Computed values

Within r2SCAN+rVV10, the reaction SnH2* → SnH* + H* (decomposition of an adsorbed fragment; the group's H moves to a surface Ge atom that is bonded to its site) bridging neighbouring atoms of two dimers in one row (Ge and Ge) on Ge-terminated Si(001)-2×1, otherwise clean (calculated in a cell of 2.36 square nanometers) (remark: the reference surface relaxed to a lower form) is found to have a length of the new hydrogen–germanium bond in the reaction product of 1.54 angstrom.